Calculated properties

With optB88-vdW//r²SCAN+rVV10, we obtain for bis(2,4-dimethylpentadienyl)ruthenium adsorbed on a full inhibitor layer of acetic acid (bound by AcOH + OH* → C2H3O2* + H2O; 0.7 per nm²) on methylated amorphous SiO2 (a model of SiOCH), with 2.8 Si-CH3 and 1.4 OH per nm² (1.45 nm² cell) (remark: not checked against measurements; one patch of a glass that a learned potential made; the slab may have a lower form) an adsorption energy for molecular (undissociated) adsorption, negative if favorable of -0.84 eV.